Calculated properties

β-IrSn₄
functional: r2SCAN meta-GGA
bare intraband plasma frequency ħω_p: 3.93 eV
lowest of the three principal unscreened plasma energies: 3.55 eV
lowest plasmon energy: 15.17 eV
opaque-surface solar absorptance α_sol: 40 %
visible light transmittance of a 10 nm film: 15 %
width of the photon-energy range with hyperbolic dispersion: 0.00 eV

Zr2PtGa in P21/m
functional: r2SCAN meta-GGA
bare intraband plasma frequency ħω_p: 3.30 eV
lowest of the three principal unscreened plasma energies: 2.71 eV
lowest plasmon energy: 15.71 eV
−ε1/ε2 at 633 nm: 0.05
opaque-surface solar absorptance α_sol: 44 %
visible light transmittance of a 10 nm film: 28 %

LiY4ZnAl2 in R-3m
functional: r2SCAN meta-GGA
bare intraband plasma frequency ħω_p: 2.50 eV
lowest plasmon energy: 12.59 eV
opaque-surface solar absorptance α_sol: 47 %
visible light transmittance of a 10 nm film: 24 %
width of the photon-energy range with hyperbolic dispersion: 0.00 eV
average interband contribution to Im(ε) in the 800–2500 nm range: 27

tetragonal NbV₅Rh₂ in P4̄m2
functional: r2SCAN meta-GGA
bare intraband plasma frequency ħω_p: 3.69 eV
lowest plasmon energy: 10.75 eV
−ε1/ε2 at 633 nm: 0.31
opaque-surface solar absorptance α_sol: 32 %
visible light transmittance of a 10 nm film: 12 %
width of the photon-energy range with hyperbolic dispersion: 0.00 eV

tetragonal ScZr₂ZnN in P4/mmm
functional: r2SCAN meta-GGA
bare intraband plasma frequency ħω_p: 3.84 eV
lowest plasmon energy: 4.65 eV
energy width of the transparent range above the plasmon: 0.00 eV
opaque-surface solar absorptance α_sol: 49 %
visible light transmittance of a 10 nm film: 21 %
width of the photon-energy range with hyperbolic dispersion: 0.00 eV

Co2Rh4GaAl in P4/mmm
functional: r2SCAN meta-GGA
bare intraband plasma frequency ħω_p: 4.15 eV
lowest of the three principal unscreened plasma energies: 4.06 eV
lowest plasmon energy: 19.31 eV
opaque-surface solar absorptance α_sol: 43 %
visible light transmittance of a 10 nm film: 17 %
width of the photon-energy range with hyperbolic dispersion: 0.00 eV

Pt3In in I4/mmm
functional: r2SCAN meta-GGA
bare intraband plasma frequency ħω_p: 2.89 eV
lowest plasmon energy: 22.29 eV
−ε1/ε2 at 633 nm: 0.27
opaque-surface solar absorptance α_sol: 37 %
visible light transmittance of a 10 nm film: 18 %
width of the photon-energy range with hyperbolic dispersion: 0.00 eV

hexagonal Zr₂CoAl₃ in P6₃/mmc
functional: r2SCAN meta-GGA
bare intraband plasma frequency ħω_p: 2.76 eV
lowest of the three principal unscreened plasma energies: 2.59 eV
lowest plasmon energy: 17.20 eV
opaque-surface solar absorptance α_sol: 44 %
visible light transmittance of a 10 nm film: 21 %
width of the photon-energy range with hyperbolic dispersion: 0.00 eV

tetragonal MnCoIr₂ in I4̄m2
functional: r2SCAN meta-GGA
bare intraband plasma frequency ħω_p: 3.39 eV
−ε1/ε2 at 633 nm: 0.08
opaque-surface solar absorptance α_sol: 32 %
visible light transmittance of a 10 nm film: 12 %
average interband contribution to Im(ε) in the 800–2500 nm range: 69

AgTeBr4 in Cccm
functional: r2SCAN+rVV10
bare intraband plasma frequency ħω_p: 4.08 eV
lowest of the three principal unscreened plasma energies: 0.27 eV
lowest plasmon energy: 3.38 eV
energy width of the transparent range above the plasmon: 0.00 eV
−ε1/ε2 at 633 nm: 0.09
opaque-surface solar absorptance α_sol: 49 %

tetragonal La₂Cu₄InSn₃ in P4̄m2
functional: r2SCAN meta-GGA
bare intraband plasma frequency ħω_p: 4.62 eV
lowest of the three principal unscreened plasma energies: 3.70 eV
lowest plasmon energy: 12.90 eV
opaque-surface solar absorptance α_sol: 44 %
visible light transmittance of a 10 nm film: 26 %
width of the photon-energy range with hyperbolic dispersion: 0.00 eV

tetragonal ZrCuGaGe in P4/nmm
functional: r2SCAN meta-GGA
bare intraband plasma frequency ħω_p: 5.31 eV
lowest of the three principal unscreened plasma energies: 4.91 eV
lowest plasmon energy: 16.47 eV
opaque-surface solar absorptance α_sol: 41 %
visible light transmittance of a 10 nm film: 31 %
width of the photon-energy range with hyperbolic dispersion: 0.00 eV

La6Sn2NF in Fm-3m
functional: r2SCAN+rVV10
bare intraband plasma frequency ħω_p: 4.29 eV
lowest plasmon energy: 9.34 eV
−ε1/ε2 at 633 nm: 0.06
opaque-surface solar absorptance α_sol: 45 %
visible light transmittance of a 10 nm film: 33 %
average interband contribution to Im(ε) in the 800–2500 nm range: 19

monoclinic TbNi₂B₂ in C2/c
functional: r2SCAN meta-GGA
bare intraband plasma frequency ħω_p: 3.46 eV
lowest of the three principal unscreened plasma energies: 2.67 eV
lowest plasmon energy: 16.78 eV
−ε1/ε2 at 633 nm: 0.00
opaque-surface solar absorptance α_sol: 44 %
visible light transmittance of a 10 nm film: 29 %

Zr5PtSb3 in P63/mcm
functional: r2SCAN meta-GGA
bare intraband plasma frequency ħω_p: 2.78 eV
lowest of the three principal unscreened plasma energies: 2.11 eV
lowest plasmon energy: 16.84 eV
−ε1/ε2 at 633 nm: 0.02
opaque-surface solar absorptance α_sol: 45 %
visible light transmittance of a 10 nm film: 28 %

TaNbIr6 in P4/mmm
functional: r2SCAN meta-GGA
bare intraband plasma frequency ħω_p: 5.41 eV
lowest plasmon energy: 13.98 eV
opaque-surface solar absorptance α_sol: 41 %
visible light transmittance of a 10 nm film: 9 %
width of the photon-energy range with hyperbolic dispersion: 0.00 eV
average interband contribution to Im(ε) in the 800–2500 nm range: 26